Calculated properties

hexagonal Nb4ZnInC2 (#187) was studied in DFT-r2SCAN, where its states at the Fermi level equals 0.40 per eV per atom.
tetragonal BaMg2PtIn (#107) was studied in DFT-r2SCAN, where its states at the Fermi level equals 0.68 per eV per atom.
cubic ZrAl7 (#225) was studied in DFT-r2SCAN, where its states at the Fermi level equals 0.54 per eV per atom.
Within DFT-r2SCAN, orthorhombic Cu2Au4Ge (#65) is found to have a states at the Fermi level of 0.33 per eV per atom.
Y3Ni7Pd2 (R-3m) was studied in DFT-r2SCAN, where its states at the Fermi level equals 0.83 per eV per atom.
Within DFT-r2SCAN, rhombohedral NiTa8C4S8 (#166) is found to have a states at the Fermi level of 0.21 per eV per atom.
orthorhombic Sc2Ni3Ge5 (#36) was studied in DFT-r2SCAN, where its states at the Fermi level equals 0.34 per eV per atom.
MnIrGa (Pnma) was studied in DFT-r2SCAN, where its states at the Fermi level equals 0.33 per eV per atom.
Within DFT-r2SCAN, Y2ScZnN (P4/mmm) is found to have a states at the Fermi level of 0.75 per eV per atom.
Within DFT-r2SCAN, orthorhombic Mg2Rh (#63) is found to have a states at the Fermi level of 0.28 per eV per atom.
Within DFT-r2SCAN, orthorhombic ScTa3C4 (#65) is found to have a states at the Fermi level of 0.26 per eV per atom.
Within DFT-r2SCAN, orthorhombic Y3Au2Zn3 (#63) is found to have a states at the Fermi level of 0.75 per eV per atom.